DFT results

* AlN, Y-H pair (Y_Al–H_i), charge +1, atom: Al with 4 N at 1.85 to 1.98 Å, 2.1 Å from the defect: r²SCAN Bader charge of Al (ground state) 2.39 e, change in the Bader charge of Al (from the perfect crystal) -0.01 e
* corundum (Al2O3), Hf-Mg pair (Hf_Al–Mg_Al), q = 0: r²SCAN Bader charge of Al (one atom 2.7 Å from the defect's centre) 2.51 e, Bader charge of Al (one atom 2.9 Å from the defect's centre) 2.51 e, Bader charge of O (one atom 3.0 Å from the defect's centre) -1.65 e, Bader charge of O (one atom 3.1 Å from the defect's centre) -1.60 e, Bader charge of O (one atom 3.2 Å from the defect's centre) -1.65 e, Bader charge of O (one atom 3.3 Å from the defect's centre) -1.55 e